Compound; Symmetry; observed; Functional; Formation energy [eV per atom]
rhombohedral CsCu4As2; R-3m; -; r²SCAN; -0.22
TlAg12Ga5B6O24; C2; -; r2SCANh; -1.42
trigonal MgGaS2Cl; P321; -; r2SCAN+rVV10; -1.41
cubic PdGeAs; P2_13; -; r²SCAN; -0.18
BeB2O4; Pc; -; HSE06; -2.61
cubic perovskite caesium tin chloride; -; -; r²SCAN; -1.64
monoclinic NaSr4GaAs2Te3; P2/m; -; r2SCAN+rVV10; -1.47
rock-salt calcium monosulfide; -; formation enthalpy -460 kJ/mol (298 K); r2SCAN+rVV10; -2.49
ZrCl4; P21212; ZrCl4 (P2/c): formation enthalpy -962.32 kJ/mol; r2SCAN+rVV10; -2.13
post-perovskite Fe2O3; Cmcm; Fe2O3 (haematite, R-3c): formation enthalpy -824.2 kJ/mol (298.15 K); HSE06; -1.57
orthorhombic Ga2SiO5; Pnnm; -; r²SCAN; -2.42
tetragonal Ni8Pt8B; I4/mmm; -; r²SCAN; -0.12
monoclinic LiCoP2O7; P2_1; -; r2SCAN+U; -2.22
RuTa2O6; P42/mnm; -; r²SCAN; -2.52
orthorhombic Mg5O4Te; Cmcm; -; r²SCAN; -2.42
Nb7As2S14; P21; -; r²SCAN; -1.07